Within optB88-vdW//rev-vdW-DF2, the (10-12) surface of tantalum disilicide (TaSi2) in P6422, hexagonal (outer planes as cut: Si/TaSi/Ta/TaSi at depths of 0.0/0.4/0.8/1.3 Å) (remark: not checked against measurements) is found to have a surface energy (at mid-range chemical potentials) of 2.54 J/m2.

Within r2SCAN on r2SCAN+rVV10 geometries, a freestanding Al2O3 thin film with (100) surfaces and 3 cation layers derived from the bulk θ structure (C2/m) (indices defined for lattice constants 11.8, 2.9, 5.6 Å, nothing adsorbed) (remark: not checked against measurements) is found to have a surface energy (mean of both faces) of 1.15 J/m2, an energy relative to the bulk α (corundum, R-3c) phase of 442.6 meV per cation, an energy of the crystal that it was cut from relative to the bulk α (corundum, R-3c) phase of 54.6 meV per cation and a magnitude of the difference between its faces' vacuum levels of 2.66 eV.

a substrate-free ZrO2 film 5 cation layers thick, cut parallel to the (-111) plane of the monoclinic P21/c crystal (NH-for-O exchange at a coverage of 2 per 44 Å² on each surface) was studied in one-shot HSE06 on r2SCAN+rVV10 orbitals and geometries (remark: not checked against measurements), where its surface energy (mean of both faces, relative to the crystal and free NH3 and H2O at 0 K) equals 1.73 J/m2, its energy relative to the bulk monoclinic (P21/c) phase and free NH3 and H2O at 0 K equals 478.4 meV per cation and its energy change from the bare film (per O replaced by NH, taking up NH3 and giving off H2O, negative if favorable) equals 0.947 eV.

Within one-shot HSE06 on r2SCAN+rVV10 orbitals and geometries, a substrate-free HfO2 film 6 cation layers thick, cut parallel to the (001) plane of the monoclinic P21/c crystal (HCl coverage of 1 per 26 Å² on each side) (remark: not checked against measurements) is found to have a surface energy (mean of both faces, relative to the crystal and free HCl at 0 K) of 0.46 J/m2, an energy relative to the bulk monoclinic (P21/c) phase and free HCl at 0 K of 126.7 meV per cation and an energy change from the bare film (per HCl taken up, negative if favorable) of -1.900 eV.

Within r2SCAN+rVV10, a freestanding (101)-oriented rutile SnO2 (P42/mnm) film 6 cation layers thick (NH3 coverage of 1 per 27 Å² on each side) (remark: not checked against measurements) is found to have a surface energy (mean of both faces, relative to the crystal and free NH3 at 0 K) of 0.83 J/m2, an energy relative to the bulk rutile (P42/mnm) phase and free NH3 at 0 K of 235.0 meV per cation and an energy change from the bare film (per NH3 taken up, negative if favorable) of -1.868 eV.

Within one-shot HSE06 on r2SCAN+rVV10 orbitals and geometries, a freestanding (100)-oriented nonpolar Pbcn Hf0.5Zr0.5O2 thin film with a thickness of 6 cation layers (indexed on a 4.9 × 5.7 × 5.2 Å cell, Hf and Zr in alternate planes, in-plane lattice relaxed, with areas as cut, bare) (remark: not checked against measurements) is found to have a surface energy (mean of both faces) of 1.79 J/m2, an energy relative to the bulk monoclinic (P21/c) phase of 634.0 meV per cation and an energy of the crystal that it was cut from relative to the bulk monoclinic (P21/c) phase of 82.2 meV per cation.

Within r2SCAN+rVV10 on rescaled PBEsol geometries, the (111) surface of elemental silver (Ag) in Fm-3m, cubic (reconstruction not included) (remark: not checked against measurements) is found to have a surface energy of 1.17 J/m2. In the lab, Ag (Fm-3m) shows a mean surface energy of 1.14 J/m².

Within PBEsol on r2SCAN+rVV10 geometries, a wurtzite AlN (10-10) slab model (space group P63mc, 6 cation layers, no substrate) (2×1 lateral supercell (A = 31 Å²), top and bottom surfaces each carrying 1 H2O) (remark: the same calculation in r2SCAN+rVV10 missed its lab check) is found to have a surface energy (mean of both faces, relative to the crystal and free H2O at 0 K) of 0.45 J/m2 and an energy change from the bare film (per H2O taken up, negative if favorable) of -3.664 eV.

Within RPBE//rev-vdW-DF2, the (110) surface of cobalt monosilicide (CoSi) in P213, cubic (outer planes as cut: Si/Si/CoSi/Co at depths of 0.0/0.4/1.0/1.6 Å) (remark: not checked against measurements) is found to have a surface energy (at mid-range chemical potentials) of 1.97 J/m2.

The (110) surface of scandium monosilicide (ScSi) in Cmcm, orthorhombic (outer planes as cut: Si/Si/Sc/Sc at depths of 0.0/0.6/1.6/2.7 Å, axes: 4.0 × 9.9 × 3.7 Å) was studied in rev-vdW-DF2 (remark: not checked against measurements), where its surface energy (at mid-range chemical potentials) equals 1.99 J/m2, its surface energy (Si-poor limit) equals 2.45 J/m2 and its surface energy (Si-rich limit) equals 1.54 J/m2.

The (102) surface of iridium monosilicide (IrSi) in Pnma, orthorhombic (outer planes as cut: Si/Ir/Si/Ir at depths of 0.0/0.1/0.4/1.0 Å, axes: 5.6 × 3.3 × 6.3 Å) was studied in rev-vdW-DF2 (remark: not checked against measurements), where its surface energy equals 2.89 J/m2.

WAl5(0001) surface in P6322, hexagonal (outer planes as cut: Al2W/Al3/Al2W/Al3 at depths of 0.0/2.2/4.4/6.6 Å) was studied in r2SCAN+rVV10//rev-vdW-DF2 (remark: not checked against measurements), where its surface energy (at mid-range chemical potentials) equals 2.37 J/m2.